Calculated properties

At the PBEsol level, LiInOTe in Pmm2 (remark: doubtful: it includes the strain energy of another functional's geometry) shows a formation energy of -0.93 eV/atom.
According to PBE+U, Sr2Mn2Zn5F18 in P-1 has a formation energy of -3.02 eV/atom.
According to PBEsol, Sn2CGe in P-4m2 has a formation energy of 0.63 eV/atom.
At the PBE+U level, GdAl12Pb16 in I-43m shows a formation energy of 0.12 eV/atom.